We ran r²SCAN on Sc2GeS4 (space group Pnma) and found that its ρ is 3.25 g/cm^3.
We ran r2SCAN+U on K2NaCrF6 (space group Fm-3m) and found that its mean local plus induced spin moment per Cr atom is 3 μ_B.
We ran r2SCAN + SOC on CsRbSiSe2S (space group C2/m) and found that its spin-orbit-induced spin splitting in the valence band is 0.00 meV, its spin-splitting parameter α of the valence band is 0.00 eV Å, its conduction-band spin splitting is 0.00 meV and its conduction-band spin-splitting coefficient α is 0.00 eV Å.
We ran r2SCAN+rVV10 on C12H14Br2N2PdS (space group P-1) and found that its m_e* is 2.20 m0.
When the 99Ru Mössbauer spectrum of ScZrCoRu (space group P4mm) is calculated with r²SCAN, the ruthenium isomer shift referenced to metallic ruthenium is -0.02 mm/s, the eQV_zz(Ru) is 0.13 mm/s, the principal EFG component V_zz at the Ru site is 1.69 ×10²¹ V/m² and the asymmetry parameter η of the Ru EFG tensor is 0.00.
When the 197Au Mössbauer spectrum of MgRhCuAu (space group F-43m) is calculated with r²SCAN, the Au quadrupole splitting is 0.00 mm/s.
When Nb2Ir2GaBi (space group I-42d) is calculated with r²SCAN, the mean Bader effective charge Q_B of Nb is 1.40 e, the mean Bader effective charge Q_B of Ir is -1.62 e, the mean Bader effective charge Q_B of Ga is 0.37 e and the mean Bader effective charge Q_B of Bi is 0.07 e.
When Na2Mg2NiH6 (space group Pnma) is calculated with r²SCAN, the Bader volume averaged over Na sites is 9.8 Å3, the Bader volume averaged over Mg sites is 6.2 Å3, the Bader volume averaged over Ni sites is 18.4 Å3 and the Bader volume averaged over H sites is 12.7 Å3.